Simulation summary

DFT-HSE06 run on BaPbHf₂(BO₃)₄ (No. 148) finished: calculated band gap = 5.7 eV
r2SCAN+DMFT at 600 K with a fixed double counting, paramagnetic, with an assumed rate for phonons run on Fe3Co2NiSi2 (Amm2) finished: resistivity at 600 K by DMFT = 109 μΩ cm
r2SCAN+rVV10 run on Zn₂BeTe₂Se (No. 36) finished: calculated band gap = 2.2 eV
DFT-r2SCAN run on ZrCoSn (No. 189) finished: Fermi velocity = 3.16 10⁵ m/s
PET-OMAD, anharmonic (SCPH), static frequency at 300 K, on a structure that the potential relaxed and DFT didn't run on AlSi₂As (No. 160), temperature: 300 finished: static frequency of the lowest optical mode at Γ at 300 K by SCPH in a learned potential = 77 cm⁻¹
DFT-r2SCAN run on Fe₃Pt (No. 225) finished: largest atomic moment = 3.15 μB, magnetisation = 2.11 T, size of the spin polarisation at Fermi level = 53 %, lead of parallel spins over the best other order = 191 meV per magnetic atom [measured: Fe3Pt (Cu3Au (L1_2) type, ordered, Pm-3m): saturation moment per atom 2.2 μB (extrapolated to 0 K, magnetization); Fe3Pt (Cu3Au type, Pm-3m): ordered moment 2.7 μB (for Fe, 4.2 K, atomically ordered)]
a photodiode's simulation (drift-diffusion, with HSE06's gap and AMSET on r2SCAN's bands) run on Mg3TeSe2 (P63/mmc), wavelength: 355, thickness: 2000, diameter: 80, bias: 5, gap: HSE06, bands: semilocal finished: photodiode bandwidth = 2.69 GHz, quantum efficiency at 355 nm = 100 %, bandwidth-efficiency product = 2.69 GHz, saturation current density = 250.1 A/cm²
first-order quasi-harmonic phonons in HSE06 (with r2SCAN's k-mesh correction) run on Zn3BeSi2O8 (R3) finished: volume at 300 K with vibrations by HSE06 = 11.49 Å³ per atom, share of the positive part of the expansion at 300 K that modes with a negative Grüneisen parameter cancel, by HSE06 = 31 %